First-principles data

rhombohedral KSmO2 [R-3m, no. 166] was studied in DFT-r2SCAN, where its net magnetization equals 1.25 μB/atom.
monoclinic Pt4MgGa5 [Cm, no. 8] (+2% uniaxial strain along [001]) was studied in CHGNet 0.3.0 (machine-learned potential) (remark: doubtful: it relaxed to a cell whose proportions differ from the given one's by over 8%), where its strain energy equals 0.229 meV per atom and its uniaxial normal stress (compression negative) equals 0.126 GPa.
SnFe3 [Pm-3m] was studied in PBEsol+DMFT, where its maximum PM-phase persistent d-shell moment equals 1.764 Bohr magnetons, its largest equal-time local magnetic moment of any d shell equals 2.296 Bohr magnetons and its quasiparticle mass renormalisation equals 4.715.
Within SevenNet-l3i5+D3(BJ) (machine-learned potential), nevskite (bismuth monoselenide) (-0.75% uniaxial strain along [1-100]) is found to have a strain energy of 0.154 meV per atom and a uniaxial normal stress (compression negative) of -0.223 GPa.